Calculated properties

Rh migration by the vacancy mechanism in NiSi2 (Fm-3m) (on Si's site, paired with a vacancy of Si, rich limits set by the pure elements or spontaneous vacancies, ignoring other compounds) was studied in optB86b-vdW on r2SCAN geometries (remark: the same calculation in r2SCAN missed its lab check; a lower, disordered structure isn't counted; may not be converged with the cell's size; an upper bound; diffusion in real samples may be far faster), where its activation energy of diffusion with equilibrium vacancies (Ni-rich) equals 1.79 eV and its activation energy of diffusion with equilibrium vacancies (Si-rich) equals 2.28 eV. Within r²SCAN, Al substitution for Si at the (103)[010] symmetric tilt GB in C11b-type MoSi₂ (lowest-energy site, one solute atom per 0.99 nm²) is found to have a shortest Al-Si distance from the solute of 2.59 Å, a shortest Al-Mo distance from the solute of 2.64 Å, a Bader charge of the Al solute of 1.91 e and a Voronoi volume of the Al solute of 13.7 Å³. The Al_Si-Si_Hf complex in hafnon (hafnium orthosilicate) (charge -2, spin 1/2, about C1 symmetry, nucleus: O with 1 Si at 1.60 Å and 1 Hf at 2.14 Å, 2.42 Å from the atom with the most spin) was studied in r2SCAN on HSE06 geometries, where its quadrupole coupling eQVzz/h of ¹⁷O equals 2.49 MHz and its net spin on the atom (in its Voronoi cell) equals 0.062 electrons. The reaction Ta-N + H2 → Ta-H + H-N of one molecule with one Ta-N bond in a-Ta₃N₅ (reactant complex, one representative bond of original length 2.18 Å between the attacked Ta (bound to 6 N) and the leaving N (bound to 3 Ta, at 92° and 95° to the bond)) was studied in r2SCAN+rVV10 (remark: a learned potential made the glass), where its Bader charge of the attacked Ta equals 2.53 e, its Bader charge of the leaving N equals -1.45 e, its Bader charge of the molecule's attacking H equals -0.12 e and its Bader charge of the transferred H equals 0.05 e. Zn_W in WO₃ (tungsten(VI) oxide) (P2₁/c) was studied in DD-RSH-CAM (remark: set by a bond between the host's own atoms, which hardly bind the guest), where its transition level above valence band (+2/+1) equals 0.52 eV and its transition level below conduction band (+2/+1) equals 3.34 eV. ZnTe (F-43m) at a substitutional Al doping level of 5.6×10²⁰ cm⁻³ (Zn-site dopant fraction x = 3.12%) (ordered doping with neutral centers, lattice parameters constrained to undoped r2SCAN+rVV10 values, excluding spin-orbit coupling) was studied in TASK on r2SCAN geometries (remark: not checked against measurements), where its number of free electrons per dopant equals 1. Zn at the Ru(0001)/Ta-terminated WC-type TaN(0001) coincidence interface (1 solute per 1.01 nm², 16:13 surface unit cell match, twist angle 13.9°, TaN strain 2.2% and 2.2%) was studied in RPBE (remark: not checked against measurements; an idealized interface, with no sites tried inside the TaN), where its segregation energy from a substitutional site in bulk Ru (negative if bound) (most stable site) equals -0.49 eV. An O atom (neighbours Zn at 1.89 Å (which has 4 O), Zn at 1.91 Å (4 O), Zn at 2.00 Å (3 O), Zn at 2.04 Å (4 O); 3.69 Å from the defect) at an O vacancy holding one H (charge -1; as H on metal; the missing O was bonded to 1 Ga and 3 Zn; nearest metals Ga at 1.8 Å, Zn at 2.1 Å, Zn at 2.2 Å, Zn at 2.8 Å and Zn at 3.2 Å) in amorphous Ga-Zn-O with Ga:Zn = 1:2 was studied in LAK on r2SCAN geometries (remark: such values missed their lab check; a learned potential made the glass; metals trap two of the electrons, and in HSE06 such forms are almost never as stable as charge +1; the sign means little, as η is near 1), where its quadrupole coupling C_Q of ¹⁷O equals -1.94 MHz and its field-gradient asymmetry η equals 0.88. Within rev-vdW-DF2, an ordered monolayer of the thiol C11H25NS (R-SH → RS* + H*, R = 11-aminoundecyl, H* on a surface anion) on bare rutile TiO₂(110) (packing density 2.61 molecules/nm², 1 per supercell) (remark: not checked against measurements; sensitive to the slab's thickness) is found to have a reaction energy per molecule (from the uncoated surface and the gas, negative if favourable) of -1.80 eV and a reaction energy per area (from the uncoated surface and the gas, negative if favourable) of -4.7 eV/nm². Within r²SCAN, platinum at the Mo(110)//bcc Ta(110) coincidence interphase boundary (areal solute density 1/0.63 nm⁻², commensurate 9:8 surface cells, θ = 19.5°, ε(Ta) = 1.1%, 1.1%) (remark: not checked against measurements; an idealized interface, with no sites tried inside the Ta; an atom of the conductor has entered the other material) is found to have a free-surface segregation energy from a substitutional site in bulk Mo (negative if bound) (solute on the Ta fracture surface) of -2.98 eV. Within DD-PBE0 on HSE06 geometries, the Ta_Sn-v_Sn complex in rutile stannic oxide (charge -2, spin 1/2, about C1 symmetry, nucleus: Sn with 6 O at 1.93 to 2.12 Å, 2.1 Å from the atom with the most spin) (remark: the isotropic part lacks core polarization) is found to have an isotropic ¹¹⁹Sn hyperfine coupling a of 152 MHz and an axial ¹¹⁹Sn hyperfine coupling b (A∥ = a + 2b) of 6.05 MHz. the gas-phase ligand exchange Mo(CH2CHCH2)Cp(CO)2 + AlH(CH3)2 → MoHCp(CO)2 + Al(CH2CHCH2)(CH3)2 was studied in transition-state theory with Eckart tunneling on ωB97M-V//ωB97X-D3(BJ) (remark: not checked against measurements), where its log10 of the reaction probability per collision (100 °C, high-pressure limit) equals -16.7, its log10 of the reaction probability per collision (200 °C, high-pressure limit) equals -14.2, its log10 of the reaction probability per collision (300 °C, high-pressure limit) equals -12.7 and its log10 of the reaction probability per collision (400 °C, high-pressure limit) equals -11.7. gaseous In(O2CH)2 (name: bis(formato)indium) was studied in binary-encounter-Bethe (BEB) theory on G0W0 levels//ωB97X-D3(BJ) (remark: not checked against measurements), where its total electron-impact ionization cross section at 10 eV equals 0.0967 Å², its total electron-impact ionization cross section at 12 eV equals 0.345 Å², its total electron-impact ionization cross section at 15 eV equals 1.49 Å², its total electron-impact ionization cross section at 20 eV equals 3.95 Å², its total electron-impact ionization cross section at 30 eV equals 8.11 Å² and its total electron-impact ionization cross section at 50 eV equals 12.4 Å². S occupying an interstitial site under the Ni-terminated (100) surface of delta-Ni₂Si (axes b < a < c, 1.9 S atoms/nm², most stable site 2.15 to 4.3 Å deep) was studied in rev-vdW-DF2 (remark: a host atom moved far off its site; metastable, as a structure with a displaced host atom lies over 1 eV lower), where its vibrational frequency of S in the fixed host (lowest of three modes) equals 306 cm⁻¹, its vibrational frequency of S in the fixed host (middle of three modes) equals 336 cm⁻¹ and its vibrational frequency of S in the fixed host (highest of three modes) equals 437 cm⁻¹. Within PBE0-D3(BJ) on r2SCAN+rVV10 geometries, the reaction Si-CH3 + CH3OH → Si-OCH3 + CH4 of one molecule with one Si-CH3 bond in hydrogenated amorphous silicon carbide (SiC:H) with 42% H (modelled as Si40C44H60) (at one 1.86 Å bond picked as typical, with the attacked Si bonded to 4 C, and the leaving C to 3 H and 1 Si at angles of 107°, 113° and 114° to the bond) (remark: the glass is a bond-switching model) is found to have a calculated gap of the cell at Γ (before the molecule comes) of 4.35 eV, a calculated gap of the cell at Γ (with the molecule beside it, before it reacts) of 4.32 eV, a calculated gap of the cell at Γ (at the transition state) of 4.35 eV and a calculated gap of the cell at Γ (in the product) of 4.37 eV. gaseous SnF(hmds)⁻ (doublet, anion of: (bis(trimethylsilyl)amido)fluorotin) was studied in ωB97X-D3(BJ), where its Sn-F distance equals 2.040 Å, its Sn-N distance equals 2.176 Å and its F-Sn-N angle equals 92 degrees. Within DD-PBE0 on HSE06 geometries, Pd_Hf in baddeleyite-type hafnia (charge -1, spin 1/2, about C1 symmetry, nucleus: O with 3 Hf at 2.14 to 2.29 Å and 1 Pd at 2.19 Å, 2.19 Å from the atom with the most spin) is found to have an isotropic ¹⁷O hyperfine coupling a of -11.6 MHz, an axial ¹⁷O hyperfine coupling b (A∥ = a + 2b) of -2.52 MHz, a quadrupole coupling eQVzz/h of ¹⁷O of -3.27 MHz and a net spin on the atom (in its Voronoi cell) of 0.011 electrons. Cd on Ga's site next to Mn on Ga's site in wurtzite GaN (P63mc) (charge +1, spin 1, about Cs symmetry, nucleus: Ga with 4 N at 1.92 to 2.02 Å, 3.19 Å from the atom with the most spin, mean of 2 alike) was studied in DD-PBE0 on HSE06 geometries, where its quadrupole coupling eQVzz/h of ⁶⁹Ga equals 23.4 MHz and its net spin on the atom (in its Voronoi cell) equals 0.009 electrons. Within optB88-vdW//rev-vdW-DF2, the reaction CH3CH(CH3)OH* → CH3C(CH3)OH* + H* on Rh(111) precovered with 1.9 (EtCp) per nm² (1.57 nm² cell) (remark: the same calculation in rev-vdW-DF2 missed its lab check on clean surfaces' barriers; it binds differently on the clean surface; the clean surface's cell may differ in width) is found to have an energy of the transition state less that on the clean surface, both relative to the gas of 0.08 eV. Within r2SCAN+rVV10//rev-vdW-DF2, BH3 adsorbed on Ir(211) precovered with 12.8 F per nm² (1.09 nm² cell) (remark: the same calculation in rev-vdW-DF2 missed its lab check on clean surfaces; the layer rearranges into a higher form than its reference, and a lower one may exist) is found to have an adsorption energy (negative if bound) of -2.22 eV. Within r²SCAN, an O atom (bonded to 4 In; 3.86 Å from the defect) at interstitial H (charge -1; as a hydroxyl; nearest metals In at 2.5 Å, In at 2.5 Å, In at 2.6 Å, In at 2.8 Å and In at 3.2 Å) in amorphous In-Ga-O with In:Ga = 3:1 (remark: such values missed their lab check; a learned potential made the glass; metals trap two of the electrons, and in HSE06 such forms are almost never as stable as charge +1; includes a lasting rearrangement of the glass) is found to have a quadrupole coupling C_Q of ¹⁷O of 1.40 MHz and a field-gradient asymmetry η of 0.68. Within PBEsol + Boltzmann transport with a constant mean free path, Co₂PdTa₄Se₁₂ (C2/m) (crystal structure from r2SCAN, cell edges b, a, c in order of increasing length) (remark: not checked against measurements; without dispersion, so weakly bound layers or chains may lie too far apart; its Fermi surface is small, so slight doping could change this greatly) is found to have a transverse orbital magnetoresistance Δρ/ρ (averaged over three axes, with field times mean free path at 100 T nm) of 5.3 %, a transverse orbital magnetoresistance Δρ/ρ (averaged over three axes, with field times mean free path at 1000 T nm) of 160 %, a longitudinal orbital magnetoresistance Δρ/ρ (averaged over three axes, with field times mean free path at 100 T nm) of 2.8 % and a longitudinal orbital magnetoresistance Δρ/ρ (averaged over three axes, with field times mean free path at 1000 T nm) of 51 %. Within HSE06, a Ge vacancy near the interface of SiO2 on Si0.5Ge0.5(001) strained to Si (9.0 Å into the Si0.5Ge0.5 from interface 2, at a site bonded to 2 Ge + 2 Si, Fermi level at the VBM of Si0.5Ge0.5, against Ge) (remark: one site in one model; not checked against measurements) is found to have a formation energy (charge +1) of 3.66 eV and a formation energy (charge -4) of 6.31 eV. Within HSE06, Nb on Zn's site in MgZn3Se4 (P-43m) (an ordered alloy) is found to have a distance from the Nb atom to its nearest neighbour, Se (charge 0) of 2.60 Å and a displacement of the Nb atom from the lattice site (charge 0) of 0.06 Å.